With r2SCAN ΔSCF, we obtain for a metal with a share of the trapped electrons at an O vacancy holding one H (charge -1; with two electrons trapped on metals) in amorphous oxide of In and Zn in the atomic ratio 1:3 (remark: not checked against measurements; a learned potential made the glass; without the cell's charged background, about 0.2 eV higher per unit of positive charge; most sites may ionize in a larger cell; some sites include a lasting rearrangement of the glass; most sites are probably less stable than at charge +1) an In 3d XPS binding-energy shift from the element's average in the defect-free film (mean over 5 In-occupied sites) of -0.39 eV, an In 3d XPS binding-energy shift from the element's average in the defect-free film (lowest of 5 sites occupied by In) of -0.68 eV, an In 3d binding energy minus its mean over In atoms in the defect-free film, highest of 5 sites where the atom in question is In of -0.10 eV, a Zn 2p XPS binding-energy shift from the element's average in the defect-free film (mean over 10 Zn-occupied sites) of 0.10 eV, a Zn 2p XPS binding-energy shift from the element's average in the defect-free film (lowest of 10 sites occupied by Zn) of -0.31 eV and a Zn 2p binding energy minus its mean over Zn atoms in the defect-free film, highest of 10 sites where the atom in question is Zn of 0.51 eV. Calculations on an In atom (neighbours O at 2.00, 2.03, 2.08 and 2.19 Å; nearest metal Zn at 2.82 Å; 2.39 Å from the defect) at an O vacancy (charge +2; the missing O was bonded to 4 In; nearest metals In at 2.4 Å, In at 2.4 Å, In at 2.5 Å, In at 2.7 Å and Zn at 3.0 Å) in amorphous oxide of In and Zn in the atomic ratio 1:2 with LAK ΔSCF on r2SCAN geometries (remark: not checked against measurements; a learned potential made the glass; the structure isn't a minimum in HSE06; without the cell's charged background, about 0.2 eV higher per unit of positive charge) yield a ΔE_B(In 3d) with respect to the pristine-film In average of 0.52 eV. Calculations on a substitutional indium impurity at the zinc site adjacent to an oxygen vacancy (In_Zn–V_O) in B4 zinc oxide (charge +1, atom: In with 3 O at 2.13 to 2.15 Å, part of the defect) with r2SCAN ΔSCF (remark: such values missed their lab check, which had only other elements) yield an In 3d XPS chemical shift vs. In on the Zn site (q = +1) of -0.34 eV, an initial-state component of the In 3d XPS chemical shift, referenced to indium substituting for zinc in the +1 charge state of 0.11 eV and a final-state contribution to the In 3d core-level shift relative to In on the Zn site in charge state +1 of -0.45 eV. Calculations on an In atom (with a share of the trapped electrons; neighbours O at 2.15, 2.16, 2.30, 2.37 and 2.48 Å; nearest metal In at 2.82 Å; 2.36 Å from the defect) at interstitial H (charge -1; as a hydroxyl; nearest metals In at 2.4 Å, Zn at 2.5 Å, In at 2.5 Å, In at 2.8 Å and In at 2.9 Å) in amorphous 4:1:1 indium-gallium-zinc oxide with LAK ΔSCF on r2SCAN geometries (remark: not checked against measurements; a learned potential made the glass; metals trap two of the electrons, and in HSE06 such forms are almost never as stable as charge +1; includes a lasting rearrangement of the glass; without the cell's charged background, about 0.2 eV higher per unit of positive charge) yield a ΔE_B(In 3d) with respect to the pristine-film In average of -0.23 eV. With r2SCAN ΔSCF, we obtain for an In atom (neighbours O at 2.09, 2.11, 2.15, 2.17 and 2.18 Å; nearest metal Zn at 2.99 Å) in amorphous 2:1:2 indium-gallium-zinc oxide (defect-free quenched configuration #3) (remark: not checked against measurements; a learned potential made the glass) a ΔE_B(In 3d) with respect to the pristine-film In average of 0.05 eV. Calculations on an In atom (with a share of the trapped electrons; neighbours O at 2.19 and 2.36 Å; nearest metal Zn at 3.13 Å; 3.46 Å from the defect) at interstitial H (charge -1; as a hydroxyl; nearest metals Zn at 2.4 Å, Ga at 2.7 Å, In at 2.8 Å, In at 2.9 Å and Zn at 3.3 Å) in InGaZnO4 in the amorphous phase with HSE06 ΔSCF on r2SCAN geometries (remark: not checked against measurements; a learned potential made the glass; metals trap two of the electrons, and in HSE06 such forms are almost never as stable as charge +1; includes a lasting rearrangement of the glass; without the cell's charged background, about 0.2 eV higher per unit of positive charge) yield a ΔE_B(In 3d) with respect to the pristine-film In average of -0.34 eV. Calculations on a metal with a share of the trapped electrons at an O vacancy (charge 0) in amorphous In-Ga-Zn oxide (In:Ga:Zn = 2:1:1) with HSE06 ΔSCF on r2SCAN geometries (remark: not checked against measurements; a learned potential made the glass; some sites may ionize in a larger cell; some sites include a lasting rearrangement of the glass) yield an In 3d XPS binding-energy shift from the element's average in the defect-free film (mean over the 8 sites 5-fold coordinated by O) of -0.48 eV. Calculations on an In atom (with a share of the trapped electrons; neighbours O at 2.11, 2.12, 2.23 and 2.63 Å; nearest metal In at 2.86 Å; 2.5 Å from the defect) at an O vacancy holding one H (charge -1; as H on metal; the missing O was bonded to 2 In and 1 Zn; nearest metals In at 2.0 Å, Zn at 2.3 Å, In at 2.5 Å, Ga at 2.8 Å and Ga at 3.4 Å) in amorphous 3:2:1 indium-gallium-zinc oxide with HSE06 ΔSCF on r2SCAN geometries (remark: not checked against measurements; a learned potential made the glass; it may ionize in a larger cell; metals trap two of the electrons, and in HSE06 such forms are almost never as stable as charge +1; without the cell's charged background, about 0.2 eV higher per unit of positive charge) yield a ΔE_B(In 3d) with respect to the pristine-film In average of -0.70 eV. Calculations on an In atom (neighbours O at 2.11, 2.16, 2.19, 2.19, 2.20 and 2.27 Å; nearest metal Ga at 3.12 Å; 2.08 Å from the defect) at an O vacancy (charge +2; the missing O was bonded to 2 In and 2 Ga; nearest metals In at 2.1 Å, Ga at 2.4 Å, Ga at 2.5 Å, In at 2.5 Å and Ga at 3.6 Å) in amorphous oxide of In and Ga in the atomic ratio 1:2 with r2SCAN ΔSCF (remark: not checked against measurements; a learned potential made the glass; without the cell's charged background, about 0.2 eV higher per unit of positive charge) yield a ΔE_B(In 3d) with respect to the pristine-film In average of -0.05 eV. With r2SCAN ΔSCF, we obtain for an In atom (neighbours O at 2.01, 2.12, 2.17, 2.40 and 2.51 Å; nearest metal Zn at 3.13 Å; 2.28 Å from the defect) at an O vacancy (charge +2; the missing O was bonded to 1 In and 2 Zn; nearest metals In at 2.3 Å, Zn at 2.6 Å, Zn at 2.9 Å, Zn at 2.9 Å and Zn at 3.1 Å) in amorphous 1:3:6 indium-gallium-zinc oxide (remark: not checked against measurements; a learned potential made the glass; without the cell's charged background, about 0.2 eV higher per unit of positive charge) a ΔE_B(In 3d) with respect to the pristine-film In average of 0.66 eV. With r2SCAN ΔSCF, we obtain for the metal atom (of those within 4 Å) whose 1s level changes most at an O vacancy (charge +2) in amorphous In-Ga-Zn oxide (In:Ga:Zn = 3:1:1) (remark: not checked against measurements; a learned potential made the glass; without the cell's charged background, about 0.2 eV higher per unit of positive charge; some sites aren't minima in HSE06; some sites include a lasting rearrangement of the glass) an In 3d XPS binding-energy shift from the element's average in the defect-free film (mean over 10 In-occupied sites) of 0.41 eV, an In 3d XPS binding-energy shift from the element's average in the defect-free film (lowest of 10 sites occupied by In) of 0.08 eV, an In 3d binding energy minus its mean over In atoms in the defect-free film, highest of 10 sites where the atom in question is In of 0.79 eV, an In 3d XPS binding-energy shift from the element's average in the defect-free film (mean over the 3 sites 4-fold coordinated by O) of 0.64 eV and an In 3d XPS binding-energy shift from the element's average in the defect-free film (mean over the 7 sites 5-fold coordinated by O) of 0.31 eV. Calculations on an In atom (with a share of the trapped electrons; neighbours O at 2.10, 2.18, 2.19 and 2.25 Å; nearest metal In at 2.83 Å; 3.87 Å from the defect) at interstitial H (charge -1; as a hydroxyl; nearest metals In at 2.6 Å, In at 2.7 Å, In at 2.8 Å, In at 2.8 Å and In at 3.1 Å) in In2O3 in the amorphous phase with HSE06 ΔSCF on r2SCAN geometries (remark: not checked against measurements; a learned potential made the glass; it may ionize in a larger cell; metals trap two of the electrons, and in HSE06 such forms are almost never as stable as charge +1; includes a lasting rearrangement of the glass; without the cell's charged background, about 0.2 eV higher per unit of positive charge) yield a ΔE_B(In 3d) with respect to the pristine-film In average of -0.35 eV. With r2SCAN ΔSCF, we obtain for an In atom (with a share of the trapped electrons; neighbours O at 2.16, 2.17 and 2.32 Å; nearest metal In at 2.93 Å; 1.85 Å from the defect) at an O vacancy (charge 0; the missing O was bonded to 2 In and 1 Ga; nearest metals In at 1.8 Å, In at 2.3 Å, Ga at 3.0 Å, Ga at 3.1 Å and Ga at 3.3 Å) in amorphous oxide of In and Ga in the atomic ratio 1:1 (remark: not checked against measurements; a learned potential made the glass) a ΔE_B(In 3d) with respect to the pristine-film In average of -0.46 eV. Calculations on the nearest metal to an H on metal at an O vacancy holding one H (charge +1) in amorphous oxide of In and Ga in the atomic ratio 3:1 with r2SCAN ΔSCF (remark: not checked against measurements; a learned potential made the glass; without the cell's charged background, about 0.2 eV higher per unit of positive charge; some sites include a lasting rearrangement of the glass) yield an In 3d XPS binding-energy shift from the element's average in the defect-free film (mean over 5 In-occupied sites) of 0.25 eV, an In 3d XPS binding-energy shift from the element's average in the defect-free film (lowest of 5 sites occupied by In) of 0.12 eV and an In 3d binding energy minus its mean over In atoms in the defect-free film, highest of 5 sites where the atom in question is In of 0.40 eV. Calculations on an In atom (with a share of the trapped electrons; neighbours O at 2.12, 2.13, 2.15 and 2.35 Å; nearest metal Zn at 3.00 Å; 2.68 Å from the defect) at interstitial H (charge -1; as a hydroxyl; nearest metals In at 2.6 Å, In at 2.7 Å, In at 2.7 Å, In at 2.8 Å and In at 2.9 Å) in amorphous 10:1:1 indium-gallium-zinc oxide with r2SCAN ΔSCF (remark: not checked against measurements; a learned potential made the glass; it may ionize in a larger cell; metals trap two of the electrons, and in HSE06 such forms are almost never as stable as charge +1; without the cell's charged background, about 0.2 eV higher per unit of positive charge) yield a ΔE_B(In 3d) with respect to the pristine-film In average of -0.09 eV. With HSE06 ΔSCF, we obtain for an In atom (bonded to 5 O at 2.09 to 2.19 Å; 2.6 Å from the defect's centre; 2.4 Å into the amorphous In2O3 from the interface) at an O vacancy with added 2 H (charge +4; 2.1 Å into the amorphous In2O3 from the interface) in a stack of amorphous HfO2 on amorphous In2O3 (remark: atoms' shifts narrowly missed their lab check; one small model of the interface; the passivant doesn't stay bonded at the defect) a ΔBE(In 3d) vs. the interior mean of defect-free amorphous In2O3 of 0.31 eV. Calculations on an In atom (neighbours O at 2.06, 2.09, 2.20, 2.21, 2.28 and 2.29 Å; nearest metal Ga at 2.90 Å) in amorphous 1:1:2 indium-gallium-zinc oxide (defect-free quenched configuration #4) with r2SCAN ΔSCF (remark: not checked against measurements; a learned potential made the glass) yield a ΔE_B(In 3d) with respect to the pristine-film In average of -0.17 eV. Calculations on an In atom (with a share of the trapped electrons; neighbours O at 2.07, 2.20 and 2.41 Å; H at 2.19 Å; nearest metal Zn at 2.61 Å; 2.18 Å from the defect) at an O vacancy holding one H (charge -1; as H on metal; the missing O was bonded to 1 In, 1 Ga and 1 Zn; nearest metals Ga at 1.6 Å, In at 2.2 Å, Zn at 2.9 Å, In at 3.3 Å and In at 3.5 Å) in amorphous 5:1:6 indium-gallium-zinc oxide with r2SCAN ΔSCF (remark: not checked against measurements; a learned potential made the glass; it may ionize in a larger cell; metals trap two of the electrons, and in HSE06 such forms are almost never as stable as charge +1; without the cell's charged background, about 0.2 eV higher per unit of positive charge) yield a ΔE_B(In 3d) with respect to the pristine-film In average of -0.46 eV. Calculations on an In atom (with a share of the trapped electrons; neighbours O at 2.16, 2.18, 2.26, 2.33 and 2.62 Å; nearest metal In at 2.76 Å; 2.53 Å from the defect) at interstitial H (charge -1; as a hydroxyl; nearest metals In at 2.5 Å, In at 2.6 Å, In at 2.6 Å, In at 2.7 Å and In at 3.0 Å) in amorphous In-Zn oxide (In:Zn = 5:1) with r2SCAN ΔSCF (remark: not checked against measurements; a learned potential made the glass; it may ionize in a larger cell; metals trap two of the electrons, and in HSE06 such forms are almost never as stable as charge +1; includes a lasting rearrangement of the glass; without the cell's charged background, about 0.2 eV higher per unit of positive charge) yield a ΔE_B(In 3d) with respect to the pristine-film In average of -0.37 eV. With HSE06 ΔSCF on r2SCAN geometries, we obtain for an In atom (with a share of the trapped electrons; neighbours O at 2.07, 2.13, 2.17 and 2.34 Å; nearest metal Ga at 2.88 Å; 1.51 Å from the defect) at an O vacancy (charge 0; the missing O was bonded to 2 In and 1 Ga; nearest metals In at 1.5 Å, In at 1.8 Å, Ga at 1.9 Å, Ga at 3.5 Å and In at 3.6 Å) in amorphous oxide of In and Ga in the atomic ratio 2:1 (remark: not checked against measurements; a learned potential made the glass) a ΔE_B(In 3d) with respect to the pristine-film In average of -0.71 eV. Calculations on an In atom (bonded to 5 O at 2.08 to 2.25 Å; 2.5 Å from the defect's centre; 0.7 Å into the bixbyite In2O3 from the interface) at an O vacancy with added 2 F (charge 0; 0.8 Å into the amorphous Al2O3 from the interface) in a stack of amorphous Al2O3 on bixbyite In2O3(001) with HSE06 ΔSCF (remark: atoms' shifts narrowly missed their lab check; one small model of the interface; includes a wider rearrangement of the stack) yield a core-level In 3d binding-energy shift (relative to the mean line inside the bixbyite In2O3 without the defect) of 0.51 eV. With HSE06 ΔSCF on r2SCAN geometries, we obtain for an In atom (neighbours O at 2.02, 2.07, 2.08, 2.15 and 2.25 Å; nearest metal In at 3.12 Å) in amorphous In-Ga-Zn oxide (In:Ga:Zn = 5:1:3) (defect-free, quenched sample 2) (remark: not checked against measurements; a learned potential made the glass) a ΔE_B(In 3d) with respect to the pristine-film In average of -0.22 eV. Calculations on an In atom (with a share of the trapped electrons; neighbours O at 2.19, 2.22, 2.26 and 2.26 Å; nearest metal Zn at 2.78 Å; 1.53 Å from the defect) at an O vacancy (charge 0; the missing O was bonded to 3 In and 2 Zn; nearest metals In at 1.5 Å, Zn at 2.2 Å, Zn at 2.3 Å, In at 2.6 Å and In at 2.6 Å) in amorphous oxide of In and Zn in the atomic ratio 1:5 with HSE06 ΔSCF on r2SCAN geometries (remark: not checked against measurements; a learned potential made the glass) yield a ΔE_B(In 3d) with respect to the pristine-film In average of -0.58 eV. With LAK ΔSCF on r2SCAN geometries, we obtain for an In atom (neighbours O at 2.11, 2.15, 2.19, 2.20, 2.24 and 2.28 Å; nearest metal Ga at 3.01 Å) in amorphous 1:3:2 indium-gallium-zinc oxide (defect-free quenched configuration #5) (remark: not checked against measurements; a learned potential made the glass) a ΔE_B(In 3d) with respect to the pristine-film In average of 0.08 eV.